Computed values

## rhombohedral K<sub>3</sub>Na<sub>3</sub>VBr<sub>8</sub> [R-3m, no. 166]
HSE results
magnitude of the largest V magnetic moment within atomic spheres: 2.63 Bohr magnetons

## rhombohedral ZnMn<sub>4</sub>O<sub>8</sub> [R-3m, no. 166]
HSE results
magnitude of the largest Mn magnetic moment within atomic spheres: 4.17 Bohr magnetons

## triclinic FeTc<sub>2</sub>F<sub>8</sub> [P-1, no. 2]
HSE results
magnitude of the largest Fe magnetic moment within atomic spheres: 3.48 Bohr magnetons
magnitude of the largest Tc magnetic moment within atomic spheres: 1.16 Bohr magnetons

## tetragonal Na<sub>2</sub>NbF<sub>6</sub> [P4<sub>2</sub>/mnm, no. 136]
HSE results
magnitude of the largest Nb magnetic moment within atomic spheres: 0.48 Bohr magnetons

## orthorhombic BaSrCuO<sub>3</sub> [Imm2, no. 44]
HSE results
magnitude of the largest Cu magnetic moment within atomic spheres: 0.62 Bohr magnetons

## K2IrBr6 [Fm-3m]
HSE results
magnitude of the largest Ir magnetic moment within atomic spheres: 0.52 Bohr magnetons

## monoclinic Ag3 Br2 F6 U1 [C2/m, #12]
HSE results
magnitude of the largest U magnetic moment within atomic spheres: 0.86 Bohr magnetons

## orthorhombic Cu1 F6 In1 Rb1 [Imma, #74]
HSE results
magnitude of the largest Cu magnetic moment within atomic spheres: 0.82 Bohr magnetons

## SrCaFeO4 [I4mm]
HSE results
magnitude of the largest Fe magnetic moment within atomic spheres: 3.48 Bohr magnetons

## orthorhombic BaZr<sub>2</sub>F<sub>11</sub> [Ibam, no. 72]
HSE results
magnitude of the largest F magnetic moment within atomic spheres: 0.17 Bohr magnetons

## cubic Ba<sub>2</sub>CrTaO<sub>6</sub> [Fm-3m, no. 225]
HSE results
magnitude of the largest Cr magnetic moment within atomic spheres: 2.47 Bohr magnetons

## trigonal Na<sub>2</sub>Ba<sub>6</sub>Mn<sub>2</sub>Ta<sub>2</sub>O<sub>17</sub> [P-3m1, no. 164]
HSE results
magnitude of the largest Mn magnetic moment within atomic spheres: 1.55 Bohr magnetons

## monoclinic NaCrW<sub>2</sub>O<sub>8</sub> [P2/c, no. 13]
HSE results
magnitude of the largest Cr magnetic moment within atomic spheres: 2.44 Bohr magnetons

## trigonal LiNiAcF<sub>6</sub> [P312, no. 149]
HSE results
magnitude of the largest Ni magnetic moment within atomic spheres: 1.76 Bohr magnetons

## Ni2ScAsO6 [R3]
HSE results
magnitude of the largest Ni magnetic moment within atomic spheres: 1.70 Bohr magnetons

## triclinic NiFe<sub>2</sub>Ti<sub>3</sub>(PO<sub>4</sub>)<sub>6</sub> [P1, no. 1]
HSE results
magnitude of the largest Fe magnetic moment within atomic spheres: 3.57 Bohr magnetons
magnitude of the largest Ni magnetic moment within atomic spheres: 1.74 Bohr magnetons